Computed values

With DFT (r2SCAN), we obtain for a freestanding [110]-oriented nanowire, 0.87 nm in diameter, of CoSi₂ in Fm3̄m (18-atom Co₆Si₁₂ repeat unit) a fractional coordination loss 1 − ⟨Z⟩/Z_bulk of the ideal cut (neighbors within 2.76 Å) of 26 % and a ratio of undercoordinated to total atoms Nuc/N_tot for the ideal bulk truncation of 78 %.